Formula & Symmetry & Functional & Result \\
\hline
ordered CoSeBr$_{0.5}$Cl$_{0.5}$ & P$\bar{1}$ & r2SCAN+rVV10 & Cl–neighbour distance averaged over the 3 closest atoms 2.365 Å \\
Y4N2Br3Cl3 & Cm & r²SCAN & Cl–neighbour distance averaged over the 3 closest atoms 2.790 Å; Br–neighbour distance averaged over the 3 closest atoms 2.944 Å \\
ordered YGaI$_{2.5}$Cl$_{1.5}$ & P1 & rVV10 & Cl–neighbour distance averaged over the 3 closest atoms 2.896 Å \\
C$_4$N$_2$H$_{12}$Cl & P2$_1$/c & r²SCAN & Cl–neighbour distance averaged over the 3 closest atoms 2.247 Å \\
ordered CoSeBr$_{0.25}$Cl$_{0.75}$ & P1 & r2SCAN+rVV10 & Cl–neighbour distance averaged over the 3 closest atoms 2.362 Å \\